First-principles data

HgTiMoO6 (P3)
functional: r2SCAN shifted to the HSE06 gap
onset of direct absorption at 1 per μm: 3.42 eV
calculated onset above band gap: 0.37 eV
onset of direct absorption at 10 per μm: 3.82 eV
direct absorption at 589 nm: 0.00 per μm
efficiency of an ideal solar cell 0.5 μm thick by direct absorption: 1.5 %

CsDyMo2O8 (P2/c)
functional: r2SCAN shifted to the HSE06 gap
remark: 4f levels left out
onset of direct absorption at 1 per μm: 5.27 eV
calculated onset above band gap: 0.26 eV
onset of direct absorption at 10 per μm: 5.46 eV
direct absorption at 589 nm: 0.00 per μm
efficiency of an ideal solar cell 0.5 μm thick by direct absorption: 0.0 %

SrCa2PbS4 (Imma)
functional: r2SCAN shifted to the HSE06 gap + spin-orbit coupling
onset of direct absorption at 1 per μm: 2.89 eV
calculated onset above band gap: 0.03 eV
onset of direct absorption at 10 per μm: 3.42 eV
direct absorption at 589 nm: 0.00 per μm
efficiency of an ideal solar cell 0.5 μm thick by direct absorption: 5.7 %

Ag3TaI2F6 (C2/m)
functional: r2SCAN shifted to the HSE06 gap
onset of direct absorption at 1 per μm: 4.32 eV
calculated onset above band gap: 0.80 eV
onset of direct absorption at 10 per μm: 4.84 eV
direct absorption at 589 nm: 0.00 per μm
efficiency of an ideal solar cell 0.5 μm thick by direct absorption: 0.1 %

Rb2ZnGe2O6 (C2221)
functional: r2SCAN shifted to the HSE06 gap
onset of direct absorption at 1 per μm: 4.90 eV
calculated onset above band gap: 0.10 eV
onset of direct absorption at 10 per μm: 5.92 eV
direct absorption at 589 nm: 0.00 per μm
efficiency of an ideal solar cell 0.5 μm thick by direct absorption: 0.0 %

Sc3SeBr7 (P3m1)
functional: r2SCAN+rVV10 shifted to the HSE06 gap
onset of direct absorption at 1 per μm: 3.57 eV
calculated onset above band gap: 0.13 eV
onset of direct absorption at 10 per μm: 3.75 eV
direct absorption at 589 nm: 0.00 per μm
efficiency of an ideal solar cell 0.5 μm thick by direct absorption: 1.0 %

C10H12O4N2 (P-1)
functional: r2SCAN+rVV10 shifted to the HSE06 gap
onset of direct absorption at 1 per μm: 5.22 eV
calculated onset above band gap: 0.01 eV
onset of direct absorption at 10 per μm: 5.29 eV
direct absorption at 589 nm: 0.00 per μm
efficiency of an ideal solar cell 0.5 μm thick by direct absorption: 0.0 %

CrSbO4 (I41md)
functional: r2SCAN+U shifted to the HSE06 gap
onset of direct absorption at 1 per μm: 4.13 eV
calculated onset above band gap: 1.37 eV
onset of direct absorption at 10 per μm: 5.28 eV
direct absorption at 589 nm: 0.00 per μm
efficiency of an ideal solar cell 0.5 μm thick by direct absorption: 0.3 %

Pr2Nb2O7Cl2 (C2/m)
functional: r2SCAN shifted to the HSE06 gap
remark: 4f levels left out
onset of direct absorption at 1 per μm: 4.14 eV
calculated onset above band gap: 0.14 eV
onset of direct absorption at 10 per μm: 4.85 eV
direct absorption at 589 nm: 0.00 per μm
efficiency of an ideal solar cell 0.5 μm thick by direct absorption: 0.0 %

Na2InPuBr8 (P2/m)
functional: r2SCAN+rVV10 shifted to the HSE06 gap
onset of direct absorption at 1 per μm: 3.59 eV
calculated onset above band gap: 0.68 eV
onset of direct absorption at 10 per μm: 5.13 eV
direct absorption at 589 nm: 0.00 per μm
efficiency of an ideal solar cell 0.5 μm thick by direct absorption: 1.0 %

Cs3BaNi2F9 (P-3m1)
functional: r2SCAN+U shifted to the HSE06 gap
onset of direct absorption at 1 per μm: 6.60 eV
calculated onset above band gap: 0.20 eV
onset of direct absorption at 10 per μm: 6.69 eV
direct absorption at 589 nm: 0.00 per μm
efficiency of an ideal solar cell 0.5 μm thick by direct absorption: 0.0 %

Cs2GeS4 (C2/m)
functional: r2SCAN+rVV10 shifted to the HSE06 gap
onset of direct absorption at 1 per μm: 3.82 eV
calculated onset above band gap: 0.40 eV
onset of direct absorption at 10 per μm: 4.12 eV
direct absorption at 589 nm: 0.00 per μm
efficiency of an ideal solar cell 0.5 μm thick by direct absorption: 0.5 %